Relaxed structures from a DFT study of the etch step *OH + *OH → *O + H2O(g) (H2O forming from OH and a neighbouring OH; once the site has reacted with 2 HCl) on bare monoclinic WO3(001)

They can include metastable forms and reference structures, such as a clean host or a free molecule. Learned potentials proposed many of the starting structures, and made any amorphous part.

A slab (Cl2O95W32), relaxed in r2SCAN+rVV10 with the first 64 atoms held:
129
Lattice="10.4162 0 0 -0.0416 10.4161 0 0 0 30" pbc="T T F"
O 4.424 1.112 6
O 9.318 1.441 6.007
O 9.612 6.32 6
O 4.089 6.649 6.007
W 4.149 1.048 7.661
W 9.277 1.123 7.662
O 8.126 4.812 7.746
O 2.88 4.854 7.699
W 4.048 6.331 7.662
W 9.336 6.256 7.661
O 2.897 10.02 7.746
O 8.067 10.062 7.699
O 2.665 2.281 7.782
O 5.561 5.127 7.781
O 7.852 7.489 7.782
O 0.332 10.335 7.781
O 7.856 2.3 8.171
O 0.109 2.528 8.24
O 5.28 2.561 8.194
O 0.368 5.108 8.168
O 2.628 7.508 8.171
O 5.297 7.737 8.24
O 0.051 7.769 8.194
O 5.555 10.316 8.168
W 1.564 3.659 8.407
W 6.673 3.763 8.408
W 6.751 8.867 8.407
W 1.444 8.971 8.408
O 9.296 0.739 9.964
O 3.805 1.02 9.976
O 4.067 5.947 9.964
O 8.992 6.228 9.976
O 1.916 3.687 10.095
O 6.723 4.072 10.104
O 7.103 8.895 10.095
O 1.494 9.28 10.104
W 4.215 0.994 11.665
W 9.344 1.102 11.664
O 0.459 2.131 11.727
O 5.624 2.179 11.666
O 8.207 2.538 11.728
O 0.05 4.708 11.725
W 9.402 6.202 11.665
W 4.115 6.31 11.664
O 5.646 7.339 11.727
O 0.395 7.387 11.666
O 2.979 7.746 11.728
O 5.237 9.916 11.725
O 3.039 2.491 12.233
O 5.211 4.751 12.222
O 2.626 5.152 12.223
O 8.226 7.699 12.233
O -0.018 9.959 12.222
O 7.813 10.36 12.223
W 1.601 3.622 12.293
W 6.707 3.693 12.293
O 7.883 5.107 12.284
W 6.788 8.83 12.293
W 1.478 8.902 12.293
O 2.654 10.315 12.284
O 4.554 1.029 13.857
O 9.432 1.367 13.868
O 9.741 6.237 13.857
O 4.203 6.575 13.868
O 6.746 3.237 13.971
O 1.204 3.584 13.985
O 1.523 8.456 13.983
O 6.386 8.792 13.984
W 9.477 0.907 15.546
O 3.076 4.715 15.543
W 4.266 6.107 15.544
W 9.33 6.181 15.544
O 8.277 9.906 15.543
W 4.166 0.988 15.58
O 2.737 2.132 15.646
O 8.343 4.643 15.565
O 5.767 5.081 15.582
O 7.895 7.316 15.587
O 3.105 9.872 15.63
O 0.539 10.296 15.595
O 7.979 2.06 16.125
O 5.317 2.503 16.127
O 0.493 5.141 16.079
O 2.731 7.284 16.115
O 0.06 7.715 16.085
W 1.598 8.699 16.12
O 5.706 10.33 16.097
O 0.137 2.445 16.167
W 6.851 3.499 16.166
W 1.536 3.63 16.165
O 5.311 7.648 16.177
W 6.733 8.817 16.161
O 9.504 0.532 17.713
O 4.262 5.707 17.709
O 9.028 6.125 17.713
O 3.959 0.925 17.78
O 6.955 3.946 17.842
O 7.177 8.767 17.839
O 1.902 3.673 17.858
O 1.607 9.062 17.862
W 9.532 0.812 19.417
O 5.825 2.126 19.418
W 4.321 5.968 19.416
W 9.4 6.227 19.402
W 4.334 1.102 19.516
O 0.472 7.28 19.48
O 3.135 7.591 19.53
O 5.383 9.881 19.535
O 8.441 2.37 19.644
O 0.536 2.022 19.685
O 0.148 4.731 19.738
O 5.667 7.217 19.706
O 3.151 2.498 19.846
W 1.777 8.749 19.881
O 2.751 10.221 19.918
O 5.406 4.626 19.998
O 8.324 7.585 20.019
O 0.158 9.84 19.997
O 8.01 10.262 20.031
W 7.03 3.505 20.143
W 1.593 3.575 20.15
O 2.812 5.112 20.09
W 6.751 8.798 20.124
O 8.085 5.032 20.171
O 6.918 3.144 21.783
O 1.445 3.471 21.825
O 6.513 8.789 21.791
Cl 4.506 0.924 21.892
Cl 1.721 8.31 22.097

A slab (Cl2O95W32), relaxed in r2SCAN+rVV10 with the first 64 atoms held:
129
Lattice="10.4162 0 0 -0.0416 10.4161 0 0 0 30" pbc="T T F"
O 4.424 1.112 6
O 9.318 1.441 6.007
O 9.612 6.32 6
O 4.089 6.649 6.007
W 4.149 1.048 7.661
W 9.277 1.123 7.662
O 8.126 4.812 7.746
O 2.88 4.854 7.699
W 4.048 6.331 7.662
W 9.336 6.256 7.661
O 2.897 10.02 7.746
O 8.067 10.062 7.699
O 2.665 2.281 7.782
O 5.561 5.127 7.781
O 7.852 7.489 7.782
O 0.332 10.335 7.781
O 7.856 2.3 8.171
O 0.109 2.528 8.24
O 5.28 2.561 8.194
O 0.368 5.108 8.168
O 2.628 7.508 8.171
O 5.297 7.737 8.24
O 0.051 7.769 8.194
O 5.555 10.316 8.168
W 1.564 3.659 8.407
W 6.673 3.763 8.408
W 6.751 8.867 8.407
W 1.444 8.971 8.408
O 9.296 0.739 9.964
O 3.805 1.02 9.976
O 4.067 5.947 9.964
O 8.992 6.228 9.976
O 1.916 3.687 10.095
O 6.723 4.072 10.104
O 7.103 8.895 10.095
O 1.494 9.28 10.104
W 4.215 0.994 11.665
W 9.344 1.102 11.664
O 0.459 2.131 11.727
O 5.624 2.179 11.666
O 8.207 2.538 11.728
O 0.05 4.708 11.725
W 9.402 6.202 11.665
W 4.115 6.31 11.664
O 5.646 7.339 11.727
O 0.395 7.387 11.666
O 2.979 7.746 11.728
O 5.237 9.916 11.725
O 3.039 2.491 12.233
O 5.211 4.751 12.222
O 2.626 5.152 12.223
O 8.226 7.699 12.233
O -0.018 9.959 12.222
O 7.813 10.36 12.223
W 1.601 3.622 12.293
W 6.707 3.693 12.293
O 7.883 5.107 12.284
W 6.788 8.83 12.293
W 1.478 8.902 12.293
O 2.654 10.315 12.284
O 4.554 1.029 13.857
O 9.432 1.367 13.868
O 9.741 6.237 13.857
O 4.203 6.575 13.868
O 6.731 3.241 13.972
O 1.204 3.595 13.985
O 1.503 8.466 13.986
O 6.394 8.802 13.986
W 4.149 0.984 15.55
O 3.077 4.712 15.535
W 4.25 6.124 15.545
W 9.327 6.175 15.547
W 9.469 0.936 15.581
O 2.72 2.123 15.61
O 8.325 4.657 15.571
O 5.755 5.093 15.571
O 7.907 7.333 15.607
O 3.097 9.869 15.6
O 8.261 9.933 15.593
O 0.522 10.304 15.631
O 7.959 2.102 16.128
O 5.283 2.501 16.126
O 0.499 5.146 16.105
O 2.712 7.285 16.085
O 0.058 7.718 16.122
O 5.295 7.665 16.139
W 1.583 8.708 16.125
O 5.682 10.342 16.104
O 0.138 2.471 16.163
W 6.806 3.517 16.165
W 1.551 3.637 16.167
W 6.723 8.829 16.164
O 3.874 0.905 17.731
O 4.24 5.774 17.703
O 9.022 6.081 17.711
O 9.475 0.666 17.773
O 1.998 3.625 17.845
O 6.836 3.987 17.839
O 7.075 8.742 17.858
O 1.683 9.077 17.866
W 4.288 0.995 19.408
W 4.194 6.117 19.4
W 9.431 6.156 19.389
O 0.479 7.262 19.439
W 9.371 1.03 19.516
O 0.565 2.072 19.539
O 5.715 2.111 19.467
O 8.301 2.494 19.466
O 3.097 7.583 19.53
O 0.154 4.701 19.673
O 5.661 7.247 19.738
O 5.29 9.918 19.766
W 1.595 8.84 19.896
O 0.122 9.821 19.862
O 7.896 10.246 19.854
O 2.808 5.042 20.05
O 8.353 7.579 20.012
O 3.179 2.338 20.09
W 1.623 3.504 20.142
W 6.849 3.634 20.136
O 5.339 4.723 20.082
O 2.758 10.209 20.051
O 8.054 5.05 20.171
W 6.829 8.737 20.162
O 6.85 3.162 21.753
O 1.35 3.463 21.802
O 6.688 8.754 21.842
Cl 9.531 1.122 21.899
Cl 1.553 8.261 22.08
